Calculated properties

PbSnTe2 [R-3m, rhombohedral] by r²SCAN+rVV10 -> ΔH_f -0.4 eV atom⁻¹
BaDy2O4 [Pnma, orthorhombic] by r²SCAN0 -> ΔH_f -3.6 eV atom⁻¹
Co7Pd6 [R-3m, rhombohedral] by r2SCAN meta-GGA -> ΔH_f 0.0 eV atom⁻¹
Al2Te4O11 [Pc] by HSE06 hybrid DFT -> ΔH_f -1.6 eV atom⁻¹